Calculated properties

With r²SCAN, we obtain for a (100)-oriented surface of tetragonal KLiZnTe<sub>2</sub> (I-4m2, No. 119) (8.7-Å-thick slab) an electron affinity (EA) of 3.04 eV.

With r²SCAN, we obtain for a (100)-oriented surface of tetragonal Cs<sub>2</sub>TlCl<sub>5</sub> (I4mm, No. 107) (11.6-Å-thick slab) an electron affinity (EA) of 4.78 eV.

With TASK, we obtain for a (010)-oriented surface of orthorhombic MgPb<sub>2</sub>SSe<sub>2</sub> (Imm2, No. 44) (11.8-Å-thick slab) an electron affinity (EA) of 2.33 eV.

Calculations on a (100)-oriented surface of orthorhombic HfZr<sub>2</sub>TiO<sub>8</sub> (Imm2, No. 44) (10.1-Å-thick slab) with SOGGA (remark: doubtful: a label or description may not fit the structure that was computed) yield an electron affinity (EA) of 5.03 eV.

With revTPSS, we obtain for a (100)-oriented surface of stishovite (SiO<sub>2</sub>) (6.3-Å-thick slab) an electron affinity (EA) of 3.77 eV. Measurements on SiO2 (amorphous) find an electron affinity of 0.9 eV (298 K).

With HSE, we obtain for the (11-20) surface of Sc2CS (P63/mmc) (3.4 Å film) an electron affinity (EA) of 2.45 eV.

With GGA-PBEsol, we obtain for a (001)-oriented surface of orthorhombic Sr<sub>2</sub>SiO<sub>4</sub> (Fddd, No. 70) (12.9-Å-thick slab) an electron affinity (EA) of 2.30 eV.

Calculations on a sheet of InGaSe2 (Pmm2) (2 layers) with LDA yield an electron affinity (EA) of 4.62 eV.

Calculations on a (11-20)-oriented surface of trigonal Hg<sub>2</sub>ZnSTe<sub>2</sub> (P3m1, No. 156) (4.4-Å-thick slab) with GGA-PBEsol yield an electron affinity (EA) of 3.75 eV.

Calculations on a freestanding sheet of monoclinic Pt<sub>3</sub>TeS<sub>2</sub>Se<sub>3</sub> (Cm, No. 8) (number of layers: 2) with HSE12 (remark: doubtful) yield an electron affinity (EA) of 4.00 eV.

With r2SCAN+D3(BJ), we obtain for a freestanding sheet of monoclinic LiCdI<sub>3</sub> (C2/m, No. 12) (1L nanosheet) an electron affinity (EA) of 3.26 eV.

Calculations on a freestanding sheet of monoclinic CdGeBr<sub>4</sub> (C2/m, No. 12) (1L nanosheet) with r2SCAN+rVV10 yield an electron affinity (EA) of 3.54 eV.

Calculations on the (100) surface of Sb2OS2 (Cmc21) (7.7 Å film) with GGA-PBEsol (remark: doubtful: the cells may differ in a second way, such as a distortion that only some of them made, so their differences needn't come from the stated change) yield an electron affinity (EA) of 3.90 eV.

With HSE, we obtain for the (100) surface of Bi2Se3 (P21/m) (7.2 Å film) an electron affinity (EA) of 4.36 eV.

With HSE06+D3, we obtain for a freestanding sheet of tetragonal H<sub>4</sub>NI (P4/nmm, No. 129) (number of layers: 2) an electron affinity (EA) of 2.33 eV.

With GGA-PBEsol, we obtain for the (010) surface of Ga2AlPAs2 (Imm2) (17.8 Å film) an electron affinity (EA) of 4.35 eV.